Simulation summary

## gaseous FeBr(CO)3, name: bromotricarbonyliron
G0W0@ωB97X-D3(BJ)//ωB97X-D3(BJ) results
remark: not checked against measurements; a ground state's spin is unsure
binding energy of occupied level 13 counted down from the HOMO, degenerate levels counted once: 15.3 eV
binding energy of occupied level 14 counted down from the HOMO, degenerate levels counted once: 15.5 eV
binding energy of occupied level 15 counted down from the HOMO, degenerate levels counted once: 16.5 eV
binding energy of occupied level 16 counted down from the HOMO, degenerate levels counted once: 16.9 eV
binding energy of occupied level 17 counted down from the HOMO, degenerate levels counted once: 17.3 eV
binding energy of occupied level 18 counted down from the HOMO, degenerate levels counted once: 19.7 eV

## gaseous PtI3, name: platinum triiodide
G0W0@ωB97X-D3(BJ)//ωB97X-D3(BJ) results
remark: not checked against measurements
binding energy of occupied level 13 counted down from the HOMO, degenerate levels counted once: 12.0 eV
binding energy of occupied level 14 counted down from the HOMO, degenerate levels counted once: 12.4 eV
binding energy of occupied level 15 counted down from the HOMO, degenerate levels counted once: 12.9 eV
binding energy of occupied level 16 counted down from the HOMO, degenerate levels counted once: 13.1 eV
binding energy of occupied level 17 counted down from the HOMO, degenerate levels counted once: 13.1 eV
binding energy of occupied level 18 counted down from the HOMO, degenerate levels counted once: 13.4 eV

## gaseous SiH(NMe2)3, name: tris(dimethylamino)silane (3DMAS)
G0W0@ωB97X-D3(BJ)//ωB97X-D3(BJ) results
binding energy of occupied level 13 counted down from the HOMO, degenerate levels counted once: 17.4 eV

## gaseous SiOCl, name: chlorooxosilicon
G0W0@ωB97X-D3(BJ)//ωB97X-D3(BJ) results
remark: not checked against measurements
binding energy of occupied level 13 counted down from the HOMO, degenerate levels counted once: 29.5 eV